Computed values

Formula	Symmetry	Case	Functional	Surface energy σ [J m⁻²]
ZrSnTe₄	Cmc2₁, orthorhombic	(041) facet	r2SCAN+rVV10	0.24
NiAs-type NiBi	P63/mmc	(21-30) surface, no spin	r2SCAN	0.71
NdGaSi	I41md	(101) surface	r2SCAN+rVV10	1.41
Mg₂CdTeSe₂	P3m1, trigonal	(10-10) facet	r2SCAN+rVV10	0.63
In₅Sn₂Bi₅	C2/m, monoclinic	(010) facet	r2SCAN+rVV10	0.42
Ti₃C₂ MXene	P6₃/mmc, hexagonal	(0001) facet	r2SCAN	1.73
BiScS₂	C2/c, monoclinic	(511) facet	r2SCAN+rVV10	0.58
Ni₇PdSi₈	P-1, triclinic	(001) facet, non-spin-polarized	r2SCAN	1.82
W₂Al₃Ge	P1, triclinic	(-112) facet	r2SCAN	1.87
Sr₅Sn₂Bi	I4/mcm, tetragonal	(001) facet	PBEsol	0.52
ThPb₃	Pm-3m, cubic	(110) facet	r2SCAN	0.62
L12 TaRh₃	-	(111) facet	r2SCAN	2.61